Calculated properties

When a Zn atom (bonded to 4 O; 3.95 Å from the defect) at an O vacancy (charge 0; the missing O was bonded to 2 In and 1 Ga; nearest metals Ga at 1.6 Å, In at 1.8 Å, In at 2.4 Å, Ga at 3.4 Å and In at 3.6 Å) in low-density a-InGaZnO<sub>4</sub> model with ρ = 4.75 g·cm⁻³ is calculated with r²SCAN (remark: not checked against measurements; a learned potential made the glass; with the core hole its sign may differ), the initial-state Zn 1s core-level binding energy shift relative to the Zn average in the defect-free film is -0.31 eV and the initial-state chemical shift of the Zn 1s XPS binding energy from the same atom's defect-free value is -0.11 eV.